Calculated properties

HSE06 run on Ga2RuCa (100) surface (Pnma, no. 62), t_film = 11.0 Å (remark: doubtful) finished: workfunction = 4.11 eV
HSE06 run on HfMnIrRh (F-43m), (110) surface, 4.4 Å film (remark: doubtful) finished: workfunction = 4.15 eV
PBEsol run on CaPd4Ga2Al (R-3m), (10-10) surface, 6.2 Å film finished: workfunction = 4.00 eV
LDA run on SbSe2 (R-3m, no. 166), 2D sheet, 4L (remark: doubtful: the result may have an error that comes from the set-up or the analysis) finished: workfunction = 5.45 eV
BEEF-vdW run on Bi2AuSr, (100) surface slab, thickness ≈ 7 Å, indices referred to the ordered cell, Eu substituted for the outermost Sr finished: workfunction = 3.95 eV
HSEsol run on Fe5Si (110) surface (P4/mmm, no. 123), t_film = 7.9 Å finished: workfunction = 4.74 eV
HSE06 run on Zn4Rh2GeSi (11-20) surface (P-6m2, no. 187), t_film = 8.1 Å finished: workfunction = 4.74 eV
PBEsol run on YScAu2Ge2 (P3m1), (11-20) surface, 6.5 Å film finished: workfunction = 4.38 eV
PBEsol run on AlAu2Ti5 (100) surface (I4/mmm, no. 139), t_film = 8.0 Å finished: workfunction = 4.11 eV
optB86b-vdW run on Al2NiRu2 (110) surface (I4mm, no. 107), t_film = 8.3 Å finished: workfunction = 5.01 eV
r2SCAN+rVV10 run on CdI2, neutral I vacancy in a sheet, 36-atom cell finished: workfunction = 3.66 eV
PBEsol run on AlNi2Ti2 (100) surface (P4/mbm, no. 127), t_film = 13.4 Å finished: workfunction = 3.89 eV
LDA run on LaCrAs2, (11-20) film, about 8 Å thick (on the ordered crystal's own axes) finished: workfunction = 3.76 eV
r2SCAN run on CoZrHfAs, (100) surface slab, thickness ≈ 10 Å, indices referred to the ordered cell, Bi substituted for the outermost As finished: workfunction = 4.07 eV
r2SCAN run on Sc2Y3, (001) surface slab, ~8 Å thick ({11-21} of the parent hexagonal lattice) finished: workfunction = 3.18 eV
r2SCAN run on Hf3Zn2 (P4/mmm), (110) surface, 9.1 Å film finished: workfunction = 4.28 eV